DFT results

Calculations on Sc₂ZrIr₂ intermetallic (P3̄m1, trigonal) with r²SCAN yield an interband ε2 (0.5 eV) of 21, an interband ε2 (0.75 eV) of 14, an interband ε2 (1 eV) of 13, an interband ε2 (1.25 eV) of 13, an interband ε2 (1.5 eV) of 12 and an interband ε2 (2 eV) of 25.

With r²SCAN, we obtain for Ca₂Ru₂Ga intermetallic (Immm, orthorhombic) an interband ε2 (0.5 eV) of 21, an interband ε2 (0.75 eV) of 17, an interband ε2 (1 eV) of 19, an interband ε2 (1.25 eV) of 18, an interband ε2 (1.5 eV) of 19 and an interband ε2 (2 eV) of 18.

Calculations on CuAu₆Al intermetallic (Cmmm, orthorhombic) with r²SCAN yield an interband ε2 (0.5 eV) of 77, an interband ε2 (0.75 eV) of 66, an interband ε2 (1 eV) of 43, an interband ε2 (1.25 eV) of 17, an interband ε2 (1.5 eV) of 9.4 and an interband ε2 (2 eV) of 10.

Calculations on Y₂Cu₇Zn₃ intermetallic (P2/m, monoclinic) with r²SCAN yield an interband ε2 (0.5 eV) of 110, an interband ε2 (0.75 eV) of 49, an interband ε2 (1 eV) of 28, an interband ε2 (1.25 eV) of 21, an interband ε2 (1.5 eV) of 15 and an interband ε2 (2 eV) of 7.1.